| compound | space group | system | functional | result |
|---|---|---|---|---|
| ordered In$_{0.125}$Al$_{0.875}$P$_{0.625}$As$_{0.375}$ | Cm | neutral point defect V$_{\mathrm{As}}$ (site 2 of 3), 32-site supercell, all Δμ = 0 relative to the elemental phases | MACE-MPA-0+D3(BJ) (machine-learned potential) | ΔE$_f$ 2.66 eV |
| WMo2Ru5 | Fmm2 | - | DFT (r2SCAN) | N(E) within ~0.4 eV of E$_F$ 0.792 states/eV per atom; G$_H$ 147.7 GPa; modulus of elasticity (Hill average) 382.4 GPa; Poisson's ratio (Voigt–Reuss–Hill average) 0.295; polycrystalline P-wave velocity 6.303 km s⁻¹; transverse wave speed c$_T$ in a polycrystalline solid 3.400 km s⁻¹ |
| ScLuMgB$_6$ | P$\bar{6}$m2 | - | DFT-PBEsol | average volume per atom 10.1 Å^3/atom |
| Cd$_2$ZnBe$_3$Se$_3$Te$_3$ | P31m | - | GW (G₀W₀@r2SCAN) | computed E$_{gap}$ 2.61 eV |